Within r²SCAN, CdI2-type Te₂Zr is found to have a spin polarisation of the current, negative for the minority spin of 0.00 %, a lowest plasma frequency of any direction of 0.50 eV, a highest plasma frequency of any direction of 1.49 eV, a resistivity times mean free path of 126.0 10⁻¹⁶ Ω m², a resistivity times mean free path, along the best axis of 92.5 10⁻¹⁶ Ω m² and a resistivity times mean free path, along the worst axis of 457.5 10⁻¹⁶ Ω m².
Within r²SCAN, Ag₂Au₃In (R32) is found to have a spin polarisation of the current, negative for the minority spin of 0.00 %, a lowest plasma frequency of any direction of 7.06 eV, a highest plasma frequency of any direction of 8.17 eV, a resistivity times mean free path of 10.9 10⁻¹⁶ Ω m², a resistivity times mean free path, along the best axis of 9.7 10⁻¹⁶ Ω m² and a resistivity times mean free path, along the worst axis of 11.5 10⁻¹⁶ Ω m².
Within r2SCAN+rVV10, Au₂Zn₃ (Fdd2) is found to have a spin polarisation of the current, negative for the minority spin of 0.00 %, a root-mean-square Fermi velocity of 9.82 10⁵ m/s, a lowest plasma frequency of any direction of 5.67 eV, a resistivity times mean free path of 14.4 10⁻¹⁶ Ω m², a resistivity times mean free path, along the best axis of 12.6 10⁻¹⁶ Ω m² and a resistivity times mean free path, along the worst axis of 15.9 10⁻¹⁶ Ω m².
Sn2AsTe (R-3m) was studied in r2SCAN+rVV10, where its spin polarisation of the current, negative for the minority spin equals 0.00 %, its root-mean-square Fermi velocity equals 8.55 10⁵ m/s, its lowest plasma frequency of any direction equals 5.87 eV, its resistivity times mean free path equals 11.2 10⁻¹⁶ Ω m², its resistivity times mean free path, along the best axis equals 10.4 10⁻¹⁶ Ω m² and its resistivity times mean free path, along the worst axis equals 13.0 10⁻¹⁶ Ω m².
TeTl (Fm3̄m) was studied in r2SCAN+rVV10, where its spin polarisation of the current, negative for the minority spin equals 0.00 %, its root-mean-square Fermi velocity equals 10.20 10⁵ m/s, its lowest plasma frequency of any direction equals 6.42 eV, its resistivity times mean free path equals 12.2 10⁻¹⁶ Ω m², its resistivity times mean free path, along the best axis equals 12.2 10⁻¹⁶ Ω m² and its resistivity times mean free path, along the worst axis equals 12.2 10⁻¹⁶ Ω m².
Within r2SCAN+rVV10, AsTe₄Y₅ (I4/mmm) is found to have a spin polarisation of the current, negative for the minority spin of 0.00 %, a root-mean-square Fermi velocity of 6.07 10⁵ m/s, a lowest plasma frequency of any direction of 1.55 eV, a resistivity times mean free path of 22.3 10⁻¹⁶ Ω m², a resistivity times mean free path, along the best axis of 16.1 10⁻¹⁶ Ω m² and a resistivity times mean free path, along the worst axis of 97.9 10⁻¹⁶ Ω m².
Ta2In2CS2 (R-3m) was studied in r²SCAN, where its spin polarisation of the current, negative for the minority spin equals 0.00 %, its lowest plasma frequency of any direction equals 2.69 eV, its highest plasma frequency of any direction equals 6.54 eV, its resistivity times mean free path equals 15.3 10⁻¹⁶ Ω m², its resistivity times mean free path, along the best axis equals 11.5 10⁻¹⁶ Ω m² and its resistivity times mean free path, along the worst axis equals 46.7 10⁻¹⁶ Ω m².
Within r²SCAN, PPd (P6₃/mmc) is found to have a spin polarisation of the current, negative for the minority spin of 0.00 %, a lowest plasma frequency of any direction of 5.63 eV, a highest plasma frequency of any direction of 7.60 eV, a resistivity times mean free path of 10.0 10⁻¹⁶ Ω m², a resistivity times mean free path, along the best axis of 6.9 10⁻¹⁶ Ω m² and a resistivity times mean free path, along the worst axis of 13.0 10⁻¹⁶ Ω m².
Within r2SCAN+rVV10, Li2RhIr (P-6m2) is found to have a spin polarisation of the current, negative for the minority spin of 8 %, a root-mean-square Fermi velocity of 6.45 10⁵ m/s, a lowest plasma frequency of any direction of 0.34 eV, a resistivity times mean free path of 8.4 10⁻¹⁶ Ω m², a resistivity times mean free path, along the best axis of 5.6 10⁻¹⁶ Ω m² and a highest plasma frequency of any direction of 8.36 eV.
Within r²SCAN, AlGe3O8 (Immm) is found to have a spin polarisation of the current, negative for the minority spin of 0.00 %, a lowest plasma frequency of any direction of 1.93 eV, a highest plasma frequency of any direction of 1.98 eV, a resistivity times mean free path of 28.6 10⁻¹⁶ Ω m², a resistivity times mean free path, along the best axis of 26.7 10⁻¹⁶ Ω m² and a resistivity times mean free path, along the worst axis of 32.8 10⁻¹⁶ Ω m².
Cu₅SiZn (P4/mmm) was studied in r²SCAN, where its spin polarisation of the current, negative for the minority spin equals 0.00 %, its lowest plasma frequency of any direction equals 6.62 eV, its highest plasma frequency of any direction equals 7.84 eV, its resistivity times mean free path equals 9.2 10⁻¹⁶ Ω m², its resistivity times mean free path, along the best axis equals 8.5 10⁻¹⁶ Ω m² and its resistivity times mean free path, along the worst axis equals 11.0 10⁻¹⁶ Ω m².
GaGe₂ (I4₁/amd) was studied in r²SCAN, where its spin polarisation of the current, negative for the minority spin equals 0.00 %, its lowest plasma frequency of any direction equals 3.57 eV, its highest plasma frequency of any direction equals 5.09 eV, its resistivity times mean free path equals 19.1 10⁻¹⁶ Ω m², its resistivity times mean free path, along the best axis equals 15.6 10⁻¹⁶ Ω m² and its resistivity times mean free path, along the worst axis equals 35.4 10⁻¹⁶ Ω m².
Within r²SCAN, Al₂BaGa₂ (I4/mmm) is found to have a spin polarisation of the current, negative for the minority spin of 0.00 %, a lowest plasma frequency of any direction of 2.41 eV, a highest plasma frequency of any direction of 4.21 eV, a resistivity times mean free path of 26.4 10⁻¹⁶ Ω m², a resistivity times mean free path, along the best axis of 21.2 10⁻¹⁶ Ω m² and a resistivity times mean free path, along the worst axis of 52.4 10⁻¹⁶ Ω m².
Al₉Co₃La₂ (Cmcm) was studied in r²SCAN, where its spin polarisation of the current, negative for the minority spin equals 24 %, its lowest plasma frequency of any direction equals 1.55 eV, its highest plasma frequency of any direction equals 2.44 eV, its resistivity times mean free path equals 36.2 10⁻¹⁶ Ω m², its resistivity times mean free path, along the best axis equals 28.1 10⁻¹⁶ Ω m² and its resistivity times mean free path, along the worst axis equals 63.3 10⁻¹⁶ Ω m².
Cu₃In (Pm3̄m) was studied in r2SCAN+rVV10, where its spin polarisation of the current, negative for the minority spin equals 0.00 %, its root-mean-square Fermi velocity equals 12.61 10⁵ m/s, its lowest plasma frequency of any direction equals 9.17 eV, its resistivity times mean free path equals 7.5 10⁻¹⁶ Ω m², its resistivity times mean free path, along the best axis equals 7.5 10⁻¹⁶ Ω m² and its resistivity times mean free path, along the worst axis equals 7.5 10⁻¹⁶ Ω m².
Within r²SCAN, Au₆LiY₂ (I4/mmm) is found to have a spin polarisation of the current, negative for the minority spin of 0.00 %, a lowest plasma frequency of any direction of 4.57 eV, a highest plasma frequency of any direction of 4.72 eV, a resistivity times mean free path of 18.4 10⁻¹⁶ Ω m², a resistivity times mean free path, along the best axis of 18.0 10⁻¹⁶ Ω m² and a resistivity times mean free path, along the worst axis of 19.2 10⁻¹⁶ Ω m².
CsP₂Pd₂ (I4/mmm) was studied in r²SCAN, where its spin polarisation of the current, negative for the minority spin equals 0.00 %, its lowest plasma frequency of any direction equals 1.00 eV, its highest plasma frequency of any direction equals 5.78 eV, its resistivity times mean free path equals 15.4 10⁻¹⁶ Ω m², its resistivity times mean free path, along the best axis equals 10.5 10⁻¹⁶ Ω m² and its resistivity times mean free path, along the worst axis equals 325.4 10⁻¹⁶ Ω m².
Al₅Si₃ (Imma) was studied in r²SCAN, where its spin polarisation of the current, negative for the minority spin equals 0.00 %, its lowest plasma frequency of any direction equals 0.46 eV, its highest plasma frequency of any direction equals 7.41 eV, its resistivity times mean free path equals 15.3 10⁻¹⁶ Ω m², its resistivity times mean free path, along the best axis equals 9.6 10⁻¹⁶ Ω m² and its root-mean-square Fermi velocity equals 9.50 10⁵ m/s.
Ru₄ScTh (F4̄3m) was studied in r²SCAN, where its spin polarisation of the current, negative for the minority spin equals 0.00 %, its lowest plasma frequency of any direction equals 3.00 eV, its highest plasma frequency of any direction equals 3.00 eV, its resistivity times mean free path equals 20.3 10⁻¹⁶ Ω m², its resistivity times mean free path, along the best axis equals 20.3 10⁻¹⁶ Ω m² and its resistivity times mean free path, along the worst axis equals 20.3 10⁻¹⁶ Ω m².
Within r²SCAN, Al₄Mg (I4/mmm) is found to have a spin polarisation of the current, negative for the minority spin of 0.00 %, a lowest plasma frequency of any direction of 8.71 eV, a highest plasma frequency of any direction of 9.96 eV, a resistivity times mean free path of 7.5 10⁻¹⁶ Ω m², a resistivity times mean free path, along the best axis of 6.9 10⁻¹⁶ Ω m² and a resistivity times mean free path, along the worst axis of 8.9 10⁻¹⁶ Ω m².
V₂Zr (I4₁/amd) was studied in r²SCAN, where its spin polarisation of the current, negative for the minority spin equals 0.00 %, its lowest plasma frequency of any direction equals 1.10 eV, its highest plasma frequency of any direction equals 1.77 eV, its resistivity times mean free path equals 37.5 10⁻¹⁶ Ω m², its resistivity times mean free path, along the best axis equals 24.2 10⁻¹⁶ Ω m² and its resistivity times mean free path, along the worst axis equals 51.8 10⁻¹⁶ Ω m².
Within r2SCAN+rVV10, O₄TiW (P2₁/c) is found to have a spin polarisation of the current, negative for the minority spin of 0.00 %, a root-mean-square Fermi velocity of 2.07 10⁵ m/s, a lowest plasma frequency of any direction of 0.90 eV, a resistivity times mean free path of 57.3 10⁻¹⁶ Ω m², a resistivity times mean free path, along the best axis of 45.2 10⁻¹⁶ Ω m² and a resistivity times mean free path, along the worst axis of 117.8 10⁻¹⁶ Ω m².
CuRuZn₄ (Amm2) was studied in r²SCAN, where its spin polarisation of the current, negative for the minority spin equals 0.00 %, its lowest plasma frequency of any direction equals 4.98 eV, its highest plasma frequency of any direction equals 5.25 eV, its resistivity times mean free path equals 11.0 10⁻¹⁶ Ω m², its resistivity times mean free path, along the best axis equals 10.2 10⁻¹⁶ Ω m² and its resistivity times mean free path, along the worst axis equals 11.5 10⁻¹⁶ Ω m².
As₂GeSn₂ (R3̄m) was studied in r²SCAN, where its spin polarisation of the current, negative for the minority spin equals 0.00 %, its lowest plasma frequency of any direction equals 4.92 eV, its highest plasma frequency of any direction equals 5.93 eV, its resistivity times mean free path equals 18.3 10⁻¹⁶ Ω m², its resistivity times mean free path, along the best axis equals 15.0 10⁻¹⁶ Ω m² and its resistivity times mean free path, along the worst axis equals 20.6 10⁻¹⁶ Ω m².